trigonal MgGeN2(11-20) (P3m1, No. 156) (4.8 Å film) was studied in PBE+D3 (remark: doubtful: it includes the strain energy of another functional's geometry), where its E_surf equals 1.57 J m-2.
Within DFT-LDA, trigonal HgCdBeSe3(11-20) (P3m1, No. 156) (4.1 Å film) (remark: doubtful: it includes the strain energy of another functional's geometry) is found to have an E_surf of 0.37 J m-2.
cubic Ti(110) (Fm-3m, No. 225) (10.0 Å film) was studied in GGA-PBE (remark: doubtful: it includes the strain energy of another functional's geometry), where its E_surf equals 1.89 J m-2. As measured, Ti (phase not stated) has a mean surface energy of 1.7 J/m² (high temperature, printed temperature unit doubtful).
wurtzite AlN(10-10) (5.4 Å film) was studied in GGA-PBE, where its E_surf equals 1.98 J m-2.
The (001) surface of GdN (Fm-3m) (9.8 Å film) was studied in PET-OMat-S (machine-learned potential), where its E_surf equals 0.79 J m-2.
monoclinic ordered Sn0.5Ge0.5O2(001) (P2_1/c, No. 14) (5.1 Å film) was studied in GGA-PBEsol, where its E_surf equals 1.35 J m-2.
trigonal NiPtTe2(10-10) (P-3m1, No. 164) (10.8 Å film) was studied in GGA-PBE, where its E_surf equals 0.39 J m-2.
Within PW91, orthorhombic PdPtFe2(110) (Pmmm, No. 47) (8.7 Å film) (remark: doubtful: it includes the strain energy of another functional's geometry) is found to have an E_surf of 1.68 J m-2.
sphalerite ZnSe(110) (4.0 Å film) was studied in GGA-PBE (remark: doubtful: it includes the strain energy of another functional's geometry), where its E_surf equals 0.23 J m-2. In the lab, it shows a surface energy of 0.6 J/m² ((110) face, fracture energy, fracture experiments).
rhombohedral ZrHfCN(11-20) (R3m, No. 160) (9.8 Å film) was studied in vdW-DF (remark: doubtful: it includes the strain energy of another functional's geometry), where its E_surf equals 3.11 J m-2.
The (11-20) surface of KCaCO3F (P-6m2) (7.7 Å film) was studied in SevenNet-l3i5 (machine-learned potential), where its E_surf equals 0.44 J m-2.
Within DFT-LDA, rhombohedral TaHfC2(11-20) (R-3m, No. 166) (4.8 Å film) is found to have an E_surf of 4.11 J m-2.